Computed values

compound; space group; functional; RI (long-wavelength limit); ε_inf; refractive index at 589 nm; long-wavelength Δn; birefringence Δn at 589 nm; constringence
K3NaVBr6; #166; r2SCAN+U+rVV10 shifted to the HSE06 gap; 1.68; 2.84; 1.71; 0.001; 0.002; 33
LaLuO3; R-3; r2SCAN shifted to the HSE06 gap; 1.97; 3.90; 2.01; 0.034; 0.035; 41